Simulation summary

An In atom (bonded to 5 O; 3.83 Å from the defect) at an O vacancy holding two H (charge +2; as one H on metal and a hydroxyl; the missing O was bonded to 1 In and 3 Zn; nearest metals Zn at 1.9 Å, In at 1.9 Å, Zn at 2.0 Å, Zn at 3.1 Å and Zn at 3.2 Å) in a-InGaZnO4 at a low density of 4.75 g/cm³ was studied in HSE06 on r²SCAN geometries (remark: such values missed their lab check, which had only other elements; a learned potential made the glass), where its quadrupole coupling C_Q of ¹¹⁵In equals -102 MHz.